As4GaIn5P2 [P4mm] by TM => calculated bandgap energy 0.00 eV